DFT results

amorphous SiO2 with a surface OH density of 4.1 nm⁻², band of the Si-O stretch of OH bonded to Si (the 2nd highest in wavenumber of 3 such; one mode per cell) at the reacting site after the step (O)2Hf(NEtMe)2* + H2O → (O)2Hf(NEtMe)(OH)* + HNEtMe (earlier: Hf(NEtMe)4 binds at O-H and loses NEtMe as HNEtMe, then the grafted group loses NEtMe as HNEtMe to another O-H), A_cell = 1.5 nm²
functional: rev-vdW-DF2
remark: one small patch, and a learned potential made the glass; the product may have lower forms
mean internuclear distance r of the bonds taking part in the stretch: 1.607 angstrom

β-Si3N4(0001) with 6.0 NH2/nm² and 6.0 NH/nm², band of the symmetric N-H stretch of weakly hydrogen-bonded NH2 bonded to Hf and Si (one mode per cell) at the reacting site before the step N-HfCl3* + N2H4 → N-HfCl2(NHNH2)* + HCl (earlier: HfCl4 binds at N-H and loses Cl as HCl), A_cell = 1.5 nm²
functional: GGA-PBEsol
mean internuclear distance r of the bonds taking part in the stretch: 1.027 angstrom

otherwise H-passivated Si(001)-(2×1) surface, band of the Si-Cl stretch of Cl bonded to Si (one mode per cell) at the reacting site before the step Cl* + H* → HCl(g) (with one atom from each of two neighbouring top atoms that aren't dimerised (SiH-Cl and GeH-H); each site atom also has an outer H), A_cell = 2.4 nm²
functional: GGA-PBEsol
mean internuclear distance r of the bonds taking part in the stretch: 2.079 angstrom

amorphous InGaZnO4 with a surface OH density of 6.9 nm⁻², band of the Ti-Cl stretch of Cl bonded to Ti (mixed with the Ti-O stretch of OH bonded to Ga and Ti; the higher in wavenumber of 2 such; one mode per cell) at the reacting site after the step O-H* + TiCl4 → O-TiCl3* + HCl, A_cell = 1.2 nm²
functional: r²SCAN+rVV10
remark: one small patch, and a learned potential made the glass; the product may have lower forms
mean internuclear distance r of the bonds taking part in the stretch: 2.231 angstrom
interatomic force constant along the bond axis, from the Cartesian Hessian: 11.9 eV/Å²
fraction of the band's vibrational character from the assigned motion: 56 %

clean Ru(0001) surface, band of the antisymmetric N-C stretch of CH3 bonded to N (mixed with the rock of CH3 bonded to N; the higher in wavenumber of 2 such; 4 modes per cell) at the reacting site after the step Ta(NMe2)5 → Ta(NMe2)4* + NMe2*, A_cell = 1.0 nm²
functional: GGA-PBEsol
remark: another conformer than in r2SCAN+rVV10; the product may have lower forms
mean internuclear distance r of the bonds taking part in the stretch: 1.449 angstrom